DFT results

compound	symmetry	theory	remark	hull distance [meV/atom]	theoretical density [g cm⁻³]	net non-4f magnetic moment [μB per formula unit]
Sm3Ti3O8Se2	P21/m	r²SCAN+U	4f levels left out	0.0	6.12	0.00